Calculated properties

Calculations on neutral S on the Se site (site 2 of 4) in Pt2TaS2Se4 (space group P3m1) (calculated in a cell of 36 atoms) with HSE06+D3(BJ) yield a near-Fermi-level density of states (DOS, window half-width ≈ 0.4 eV) of 0.181 states/eV per atom.
With LDA, we obtain for the neutral Mo vacancy (site 3 of 5) in Mo11W (space group Immm) (supercell of 24 atoms, under molybdenum-rich conditions) (remark: doubtful: it includes the strain energy of another functional's geometry) an energy of formation of 3.52 eV.
Calculations on the neutral Te vacancy (site 2 of 6) in Zn2HgCd3Te6 (space group P1) (calculated in a cell of 36 atoms) with GW (G0W0@r2SCAN) yield a calculated largest gap near EF of 1.705 eV and a calculated electronic gap between occupied and empty levels of 1.705 eV.
With HSE06, we obtain for a (110) film of Pd3PtW2 (roughly 9 angstroms thick, using the ordered phase's crystallographic axes, outermost palladium atoms replaced by nickel) a calculated electronic band gap of 0.00 eV.
Calculations on a sheet of V2Se3 (space group C2/m) (layer number N = 1) with r2SCAN (remark: doubtful: it includes the strain energy of another functional's geometry) yield a formation enthalpy of -0.80 eV atom⁻¹.
Calculations on the Zn2CuMgSe4 (100) surface (space group I-42m) (11.2 Å thin film) with PBEsol yield an E_surf of 0.52 J/m².
With PBEsol+DMFT, we obtain for RhFeSrP2 (space group I-4m2) a highest long-lived on-site d-electron moment in the paramagnetic (PM) phase of 0.189 μB, a largest unscreened (instantaneous) d-shell local moment of 1.737 μB and a quasi-particle mass in units of the bare band mass of 1.211.
With r2SCAN+SOC, we obtain for a neutral In-on-Bi antisite in Bi2InSe4I (space group C2/m) (24-atom cell, from the pure elements) (remark: doubtful: it includes the strain energy of another functional's geometry) an energy of formation of -0.09 eV.
Calculations on the CrLaF6 (001) surface (space group Fm-3m) (8.4 Å thin film) with PBEsol yield a magnetic moment per atom of 0.38 μ_B/atom.
With r2SCAN+SOC, we obtain for the (100) surface of NbIr (space group Pmma) (20.5 Å film) (remark: doubtful: it includes the strain energy of another functional's geometry) an E_surf of 2.26 J/m².
With LDA, we obtain for the ordered Rb0.5Li0.5Cl (100) surface (space group Cmcm) (8.2 Å thin film) a calculated min. direct gap of 4.172 eV.
Calculations on ordered SrMg0.25Zn0.75 (space group Pmm2) with r2SCAN yield an a of 4.713 Å, a lattice parameter b of 4.730 Å and a lattice parameter c of 11.97 Å.
Calculations on a neutral Ti vacancy (10-fold site) in Ti2RhNiSb2 (space group R3m) (24-atom cell) with r2SCAN yield a near-Fermi-level density of states (DOS, window half-width ≈ 0.4 eV) of 0.085 states/eV per atom.
With SevenNet-l3i5 (machine-learned potential), we obtain for neutral Zn on the Cu site (13-fold site) in Zn2Cu7 (space group P-62m) (supercell of 27 atoms, under zinc-rich conditions) an energy of formation of -0.17 eV.
With PBEsol, we obtain for Rh5V (space group Cmmm) a B0 of 287 GPa.
Calculations on Zn incorporated on the In sublattice in InCu3BaS4 (space group Ama2) (1 out of 4) with AM05 (remark: doubtful: it includes the strain energy of another functional's geometry) yield a substitutional energy of 0.02 eV.
With Hartree-Fock, we obtain for H3CuZnO3Cl (space group P21/m) a maximum spin magnetic moment on a single atom of 0.932 μB.
Calculations on neutral Pt on the Te site in PtTi6Te2 (space group P-62m) (27-atom cell, chemical potentials of the pure elements) with optB88-vdW (remark: doubtful: it includes the strain energy of another functional's geometry) yield an energy of formation of -0.63 eV.
Calculations on Sc4Hf4CoIr3Cu4 (space group P-43m) with r2SCAN yield a near-Fermi-level density of states (DOS, window half-width ≈ 0.4 eV) of 0.628 states/eV per atom.
With r2SCAN, we obtain for Lu incorporated on the Pt sublattice in A15 PtTi3 (1 out of 8) a substitutional energy of 4.48 eV.
Calculations on the (010) surface of RuCo5Al6 (space group Cmmm) (12.1 Å film) with HSE06 yield a near-Fermi-level density of states (DOS, window half-width ≈ 0.2 eV) of 0.256 states/eV per atom.
With r2SCAN+SOC, we obtain for Sc4AsSbBi2 (space group P2/m) a near-Fermi-level density of states (DOS, window half-width ≈ 0.4 eV) of 0.219 states/eV per atom.
With r2SCAN+rVV10, we obtain for FeMn3Ni4 (space group I4/mmm) (remark: doubtful: it relaxed to a cell whose proportions differ from the given one's by over 8%) a formation enthalpy of -0.22 eV atom⁻¹.
Calculations on the Ir4Sc2Mg2B (101) surface (space group I4/mmm) (18.7 Å thin film) with optB88-vdW (remark: doubtful: it includes the strain energy of another functional's geometry) yield an E_surf of 1.55 J/m².
With r2SCAN+rVV10, we obtain for a sheet of PtSnHfS6 (space group P312) (layer number N = 1) a cleaving energy of 0.25 J/m².
With PBEsol, we obtain for the NiRhP (100) surface (space group P4/nmm) (6.9 Å thin film) a work function of 4.97 eV.
Calculations on a neutral H interstitial in AlB6N7 (space group C2) (56-atom cell) with HSE06 yield a calculated largest gap near EF of 3.151 eV, a calculated electronic gap between occupied and empty levels of 1.704 eV, a net μ_spin per cell of 1 μB and a maximum spin magnetic moment on a single atom of 0.171 μB.
With PBEsol, we obtain for the (10-10) surface of Mo2GaC MAX phase (space group P63/mmc) (5.3 Å film) an E_surf of 2.66 J/m².
With HSE06+D3, we obtain for TiHf2S3Se3 (space group R3) a median optical transition energy E_med of 4.133 eV.
With r2SCAN, we obtain for Fr2ScAgCl6 (space group Fm-3m) a formation enthalpy of -2.09 eV atom⁻¹.
Calculations on the In4AuPd (101) surface (space group P4/mmm) (11.1 Å thin film) with HISS yield a calculated electronic band gap of 0.00 eV.
Calculations on BiInTl2Br6 (space group R3) with DD-r2SCANH yield a calculated largest gap near EF of 2.384 eV and a calculated electronic gap between occupied and empty levels of 2.384 eV.